Task: estimate the harmonic transition-state theory on RPBE//rev-vdW-DF2 result for *HI → *H + *I on Ru(0001), I precoverage 5.9 atoms/nm² (1.02 nm² cell) (remark: the saddle is mainly another motion than the bond's breaking; the reactant is unbound in this method, so this means little).
Answer: log10 of the forward rate constant in s⁻¹ at 200 °C 11.1, log10 of the forward rate constant in s⁻¹ at 300 °C 11.5 and log10 of the forward rate constant in s⁻¹ at 400 °C 11.7

Q: What does harmonic transition-state theory on r2SCAN+rVV10//rev-vdW-DF2 give for the reaction MoCl3* → MoCl2* + Cl* on Mo(111) (remark: the same calculation in rev-vdW-DF2 missed its lab check on barriers)?
A: The log10 of the forward rate constant in s⁻¹ at 200 °C is 9.9, the log10 of the forward rate constant in s⁻¹ at 300 °C is 10.4, the log10 of the forward rate constant in s⁻¹ at 400 °C is 10.7 and the 300 °C reverse rate constant per site at unit coverages, log10(k/s⁻¹) is 7.8.

Task: estimate the harmonic transition-state theory on r2SCAN+rVV10//rev-vdW-DF2 result for the reaction Rh(acac)* → Rh(CH3C(O)CHC(CH2)O)* + H* on Rh(111) (acac: acetylacetonate) (remark: the same calculation in rev-vdW-DF2 missed its lab check on barriers; the slab's lower magnetic state isn't used).
Answer: log10 of the forward rate constant in s⁻¹ at 200 °C 10.5, log10 of the forward rate constant in s⁻¹ at 300 °C 10.8, log10 of the forward rate constant in s⁻¹ at 400 °C 11.0 and 300 °C reverse rate constant per site at unit coverages, log10(k/s⁻¹) 4.5